At the r2SCAN level, BaPdO3 (space group #12) shows a barium 5p occupation number per atom of 5.9, a normalized first moment of the occupied Ba 5p projected density of states about the VBM of -10.95 eV, a palladium 4d occupation number per atom of 7.9, a normalized first moment of the occupied Pd 4d projected density of states about the VBM of -3.92 eV, an oxygen 2p occupation number per atom of 5.0 and a normalized first moment of the occupied O 2p projected density of states about the VBM of -2.65 eV. According to r2SCAN, Sc2MgPd2 (space group #127) has a bulk modulus B of 95 GPa. According to r2SCAN, Sc3Hf4NbN8 (space group R-3m) has a nitrogen 2p occupation number per atom of 4.2 and a barycentre of the filled part of the N 2p band referenced to the Fermi energy of -5.31 eV. According to r2SCAN, Zr2Rh5Sn (space group Pbam) has a Zr 4d partial density of states at the Fermi level per eV per Zr atom of 0.14, a Rh 4d partial density of states at the Fermi level per eV per Rh atom of 0.56, a Sn 5s partial density of states at the Fermi level per eV per Sn atom of 0.015 and a Sn 5p partial density of states at the Fermi level per eV per Sn atom of 0.14. At the r2SCAN level, CeCuGe2 (space group #63) shows a ρ_calc of 7.40 g/cc. According to r2SCAN+rVV10, Ba2Au2Bi3 (space group #12) has an average Bader charge of Ba of 1.25 e, an average Bader charge of Au of -0.90 e and an average Bader charge of Bi of -0.24 e. At the r2SCAN level, Zr5CoRu4 (space group #123) shows an interband ε_2 at 3 eV of 20 and an interband ε_2 at 5 eV of 14. At the r2SCAN+rVV10 level, KPbCl3 (space group #63) shows an energy spacing of the two uppermost valence bands of 0.43 eV. At the r2SCAN level, Ca2PtAu (space group Amm2) shows a shear modulus of 27.1 GPa, a modulus of elasticity of 70.9 GPa, a Poisson's ratio of 0.31, a ρ_calc of 8.20 g/cc, a hydrostatic bulk modulus of 60.2 GPa and a universal anisotropic index of 0.46. At the r2SCAN level, CaRhIn (space group Pnma) shows a real part of the dielectric function at 633 nm of -8.5 and an imaginary permittivity ε″ at 633 nm of 17. According to HSE06, InBF4 (space group Pnma) has a calculated minimum direct band gap of 5.38 eV and a calculated band gap in the presence of spin-orbit coupling of 5.34 eV. At the r2SCAN level, CaAu11Sn (space group #12) shows an electronic density of states at the Fermi level N(E_F) of 0.27 per eV per atom.